Calculated properties

With DFT (PBEsol), we obtain for CoNi2Al3 (P4/mmm) a formation energy of -0.66 eV/atom.